Computed values

crystal  space group  case  functional  remark  result
gas-phase reaction cyclo[CH2CH2CH2CH2CHCH] → cyclo[CCHCH2CH2CH2CH] + H2  -  -  r²SCAN+rVV10//PBE0-D3(BJ)  not checked against measurements  molar enthalpy of reaction at 298 K 289.7 kJ/mol
Cu2O(100) with 5.6 bridging OH per nm² (a model of copper's native oxide)  -  pentakis(dimethylamido)tantalum adsorbed, 1.43 nm² cell  r²SCAN+rVV10  -  shortest adsorbate–surface H–Cu distance (H of the adsorbate, Cu of the surface) 2.54 Å; net Bader charge on the adsorbed molecule -0.01 e
one Al atom on free-standing pristine graphene  -  -  RPBE on r²SCAN+rVV10 geometries  not checked against measurements  barrier to cross the sheet from its landing position 8.01 eV
CH₃NH adsorbed on the Mo(110) surface  -  -  rev-vdW-DF2  -  shortest N–Mo bond length between adsorbate and surface 2.17 Å; length of the longest C-H bond within the adsorbed species 1.11 Å; length of the C–N bond in the adsorbed state 1.48 Å; length of the N–H bond in the adsorbed state 1.03 Å
elementary step CNH* + * → CN* + H* on θ-CuAl₂(001) with Al termination  -  -  harmonic transition-state theory on RPBE//rev-vdW-DF2  the surface itself rearranges  base-10 logarithm of the forward reaction rate constant in s⁻¹ at 200 °C 4.8; base-10 logarithm of the forward reaction rate constant in s⁻¹ at 300 °C 6.3; base-10 logarithm of the forward reaction rate constant in s⁻¹ at 400 °C 7.4; log10(k_rev/s⁻¹) at 300 °C, per site at unit coverages 4.1
wurtzite GaN co-doped with Mg (8.33% of cation sites) and Zr (8.33% of cation sites)  -  (0001) film, 0% epitaxial strain, one Ga₄₀Mg₄Zr₄N₄₈ SQS supercell  r2SCAN  not checked against measurements  kt2 (electromechanical coupling) 3.8 %
amorphous TiO2 with 4.1 OH per nm²  -  reaction [C2H5O]* + HfCl4 → Cl* + [C2H5O]HfCl3 at a full inhibitor layer of ethanol (bound by EtOH + OH* → C2H5O* + H2O; 4.1 per nm²), 1.46 nm² cell, gas at 10 Pa  transition-state theory on ωB97M-V//r²SCAN+rVV10  not checked against measurements; a higher saddle may lie on the way; no saddle was found; one patch of a glass that a learned potential made; the products lie above the transition state; with estimated vibrations  log10 of the fraction of impinging molecules that react at 250 °C 0.0
amorphous SiO₂ (densified)  -  one H2 molecule, at the minimum-energy site of one simulation cell, centre 3 Å from the closest atom of the guest-free glass, closest contact H···O = 2.84 Å  r²SCAN on r²SCAN+rVV10 geometries  not checked against measurements; the glass is a bond-switching model  E_sol (vs. free gas, < 0 if bound) -0.04 eV
amorphous In-Ga-O with In:Ga = 2:1  -  O atom (bonded to 2 In and 1 Ga; 3.46 Å from the defect) at interstitial H (charge +1; as a hydroxyl; nearest metals Ga at 2.4 Å, In at 2.4 Å, Ga at 2.6 Å, Ga at 2.6 Å and In at 2.8 Å)  r2SCAN  such values missed their lab check; a learned potential made the glass; includes a lasting rearrangement of the glass  ¹⁷O quadrupole coupling constant (C_Q) 5.25 MHz; ηQ 0.67
monoclinic gallium oxide  -  Ti substituting for Ga, octahedrally coordinated Ga site, q = +1, defect density 1e20 cm⁻³, without phonon-carrier scattering, orientation-averaged  HSE06 (partly with r²SCAN force constants) + T-matrix and Boltzmann transport  the same calculation in r2SCAN missed its lab check on dopants that give free carriers; the defect's scattering is probably a little low; the change in the bonds probably reaches beyond the atoms calculated  lattice thermal conductivity (T = 300 K, boundary mean free path Λb = 20 nm) 5.41 W/mK; lattice thermal conductivity (T = 300 K, boundary mean free path Λb = 100 nm) 8.64 W/mK; lattice thermal conductivity (T = 300 K, boundary mean free path Λb = 1000 nm) 13.0 W/mK
adsorbed Mo(CO)₆ on a fluorinated monoclinic ZrO₂ (-111) surface carrying 18.0 F atoms per nm²  -  molecular adsorption, coverage 0.75 nm⁻²  ωB97M-V//r²SCAN+rVV10  not checked against measurements; the surface is metastable, as it has a lower form; a bond of the surface opens  adsorption energy (negative if bound) -0.72 eV
gaseous SbMe2(iPr)⁺  -  doublet, cation of: isopropyldimethylantimony  ωB97X-D3(BJ)  -  zero point energy (ZPE) 4.553 eV
V_O at the 180° (100) domain wall in orthorhombic Pca2_1 Hf₀.₅Zr₀.₅O₂  -  same sign of tetragonal distortion in both domains, no polar-layer offset, cations layered along [001], defect of charge 0 at fractional coordinates (0.25, 0.75, 0.25) of the paraelectric parent, 3-coordinated oxygen site, wall area 51 Å² per defect, oxygen stays within its cation tetrahedron as the wall moves  r²SCAN+rVV10  not checked against measurements; the wall slides freely from some places; the fixed cell favours places midway through a step; depends on the cell's width  energy barrier for the DW to step through the point defect, easy direction of motion 0.039 eV; domain-wall step barrier through the defect, harder direction 0.043 eV; overall barrier to wall passage through the defect, lower-barrier direction 0.415 eV; overall migration barrier of the domain wall past the defect in the harder direction 0.446 eV
Al(N(CH₃)₂)Br₂ adsorbed on Al/Sc-terminated Al₃Sc(111)  -  -  detailed balance with unit sticking on r²SCAN+rVV10//rev-vdW-DF2  the same calculation in rev-vdW-DF2 missed its lab check on binding energies  log10(k_des/s⁻¹) at 200 °C -3.8; log10(k_des/s⁻¹) at 300 °C 0.0; log10(k_des/s⁻¹) at 400 °C 2.7
amorphous HfO₂ with 6.7×10¹⁴ OH/cm²  -  MoCl5 adsorbed on a full inhibitor layer of (dimethylamino)trimethylsilane (bound by SiMe3(NMe2) + H* → SiC3H9* + C2H7N; 2.5 per nm²), less one molecule per cell,, lateral cell area: 1.19 nm²  HSE06-D3(BJ)//r²SCAN+rVV10  not checked against measurements; includes a rearrangement of the surface; one patch of a glass that a learned potential made  molecular ΔE_ads (negative for binding) -2.61 eV
the gas-phase reaction AgCl(CNMe) → AgCl + CNMe  -  CNMe: methyl isocyanide  a collision-limit estimate on ωB97M(2)//PBE0-D3(BJ)  not checked against measurements  upper limit of log10 k∞ (k∞ in s⁻¹) at 200 °C -0.4; upper limit of log10 k∞ (k∞ in s⁻¹) at 300 °C 2.7; upper limit of log10 k∞ (k∞ in s⁻¹) at 400 °C 4.9
silicon  No. 227  substitutional Te on the Si site at the 30° Shockley partial dislocation, Burgers vector 1/6⟨112⟩, line along ⟨110⟩, glide plane (111), core structure: glide set, with its core atoms paired along the line, one defect per 15.4 Å of line  r2SCAN  not checked against measurements  core-site defect level (+1/0) above bulk Ev 0.40 eV; Fermi level above the bulk VBM at which the defect in the bulk changes between charge states +2 and +1 0.42 eV; Fermi level above the bulk VBM at which the defect in the bulk changes between charge states +1 and 0 0.67 eV
Ce-alloyed polar Pca2₁ HfO₂ with Ce on 6.25% of cation sites  -  (111)-oriented film at +1% epitaxial strain, biaxial, one Hf₃₀Ce₂O₆₄ special quasirandom structure, uniform switching through the t-phase  r2SCAN  not checked against measurements  ΔEsw (switching barrier) 67.0 meV per formula unit; energy of the switched state relative to the initial state, with the dopant sites unchanged 0.4 meV per formula unit; switched charge density along c divided by two (Ps) 47.1 μC/cm²
cobalt disilicide(221) surface  -  unreconstructed fluorite lattice, miscut from (111), terraces capped by a whole Si-Co-Si triple layer, energetically preferred edge in PBEsol with chemical potentials halfway between their limits, 6-coordinate Co as the most undercoordinated atom, bulk stoichiometry preserved  LDA on rescaled PBEsol geometries  not checked against measurements  surface energy per unit area 2.0 J/m²
gaseous PtF2⁺  -  quartet, cation of: platinum difluoride  r²SCAN-D4//ωB97X-D3(BJ)  the doublet is spin-contaminated, so the true gap may differ much  ΔEel(quartet → doublet) 0.12 eV
arsenic triselenide  No. 12  Si substituting for As, Wyckoff letter i, multiplicity 4, first shell of 6 Se, mean neighbour distance 2.68 Å, atoms exchanged with the pure elements  rev-vdW-DF2 with HSE06 band edges  not checked against measurements  E_form (EF at midgap) -0.27 eV; most stable charge state with the Fermi level at midgap 1 e
YAG (YAG)  No. 230  Ti substituting for Y  HSE06  this method missed its lab check on levels  FWHM at 300 K of the luminescence from electron capture by a centre of charge +1 0.75 eV
CrB-type NbB  Cmcm  -  r²SCAN+rVV10//rev-vdW-DF2  not checked against measurements  Gibbs energy of formation, harmonic approximation, 200 °C -0.850 eV per atom; Gibbs energy of formation, harmonic approximation, 300 °C -0.845 eV per atom; Gibbs energy of formation, harmonic approximation, 400 °C -0.841 eV per atom
C  Fd-3m  interstitial W  HSE06  a lower state may be missing; this method missed its lab check  most positive thermodynamically stable charge state 1 e; q_min (lowest stable charge state) -1 e
La₂MgNi₂  No. 127  crystal structure from r2SCAN  r2SCAN  -  average Fermi velocity 3.86 ×10⁵ m/s
a-InGaZnO (In:Ga:Zn = 5:1:6)  -  In atom (bonded to 5 O and 1 H; to 6 O without the defect; 1.83 Å from the defect) at an O vacancy holding one H (charge -1; as H on metal; the missing O was bonded to 1 In, 1 Ga and 2 Zn; nearest metals Zn at 1.9 Å, Ga at 1.9 Å, In at 2.2 Å, Zn at 2.3 Å and Zn at 3.4 Å)  r2SCAN  such values missed their lab check, which had only other elements; a learned potential made the glass; it may ionize in a larger cell; metals trap two of the electrons, and in HSE06 such forms are almost never as stable as charge +1; the sign means little, as η is near 1  ¹¹⁵In quadrupole coupling C_Q (eQV_zz/h) -137 MHz; ηQ 0.92
gas-phase ion-pair formation e⁻ + Sn(OH)(dmamp) → Sn(OH)⁻ + dmamp⁺ (rearranged) + e⁻  -  dmamp: 1-dimethylamino-2-methyl-2-propoxo  r²SCAN-D4//ωB97X-D3(BJ)  not checked against measurements  thermochemical threshold Eth(0 K) 7.94 eV
copper  No. 225  stretched along [100] with all other stress components relaxed to a constant 8 GPa hydrostatic pressure, stress and strain in excess of their hydrostatic values  PBEsol  past the first instability in r2SCAN  true tensile stress σ at ε = 40% 37.5 GPa; true tensile stress σ at ε = 42.5% 37.4 GPa; true tensile stress σ at ε = 45% 37.1 GPa; true tensile stress σ at ε = 47.5% 36.6 GPa
the reaction Ta(NH3)Cl2* → Ta(NH2)Cl2* + H* on N-terminated ε-TaN(10-11)  -  -  optB88-vdW//rev-vdW-DF2  this method puts whole depositions too far uphill  ΔrE for separately adsorbed species -1.41 eV
Ru interstitial in a-MgSiO₃  -  charge state q = 0, arithmetic mean over cells  r2SCAN  a learned potential made the glass  Q_Bader(Ru) at the saddle point of the migration path 0.00 e; net spin moment at the migration saddle point 2 μB; minimum Ru–neighbour separation at the saddle point of the migration path 2.09 Å; deformation energy of the glass at the diffusion transition state 2.54 eV
gaseous isopropoxodimethylgallium (GaMe2(OiPr))  -  Ga atom (bonded to O and 2 C), isolated gas-phase molecule  PBEsol ΔSCF on r²SCAN+rVV10 geometries  its lab check passed, but lacked some of these elements  shift in gallium 2p3/2 core-electron binding energy (ΔCEBE) from Ga bonded to 3 C in the free Ga(CH₃)₃ molecule 0.12 eV
gold  No. 225  free-standing [110] nanowire (d = 0.55 nm), 4 atoms per unit cell  PBEsol on rescaled r²SCAN geometries  -  electronic density of states at the Fermi energy, N(EF) 0.293 states/(eV atom)